DFT results

Crystal	Case	Method	Remark	Result
(001) face of silicon (2×1 structure, rest of the surface covered with H)	band of the symmetric Ge-H stretch of GeH3 bonded to Ge (one mode per cell) at the reacting site after the step Ge2H6(g) → GeH3* + GeH3* (at neighbouring atoms of two dimers in one row (bare Si and bare Ge)), A_cell = 2.4 nm²	DFT (PBEsol)	not checked against measurements; the product may have lower forms; rough, from few k-points	infrared intensity (per cell, summed over both in-plane directions) 5.7 km/mol
amorphous SiO2 with 4.1 OH per nm²	band of the antisymmetric deformation of CH3 bonded to N (mixed with the antisymmetric deformation of CH3 bonded to C; scissor of CH2 bonded to C and N; 6 modes per cell) at the reacting site after the step O-H* + Hf(NEtMe)4 → O-Hf(NEtMe)3* + HNEtMe, 1.5 nm² cell	rev-vdW-DF2	not checked against measurements; one small patch, and a learned potential made the glass; the product may have lower forms	infrared intensity (per cell, field normal to the surface) 7.8 km/mol